## an O vacancy near the interface of amorphous Al2O3 on bixbyite In2O3(001), 1.2 Å into the amorphous Al2O3 from interface 1, at a site bonded to 2 Al + 1 In, Fermi level at the VBM of bixbyite In2O3, against O2 molecules
DFT-HSE06 results
remark: one site in one model; a lower structure may be missing; not checked against measurements
formation energy (charge +2): -2.24 eV